Computed values

wurtzite ClLi, -0.8% biaxial strain in the (0001) plane
functional: GW (G0W0 from LDA)
computed electronic band gap: 8.94 eV
measured: unstrained ClLi (NaCl structure, Fm-3m): band gap 9.4 eV

GeSe₄Sr₃ (#221)
functional: revPBE
computed electronic band gap: 1.14 eV

Cd₂Sb₂Te₅ (#164), +2.25% uniaxial strain along [11-20], other dimensions held
functional: HSE06
remark: doubtful: the step to a band edge, which was taken from another method's bands, may not hold here
computed electronic band gap: 0.00 eV

LuSi2NbO8 (I-4m2), +3% biaxial strain in the (001) plane
functional: PBE
computed electronic band gap: 2.38 eV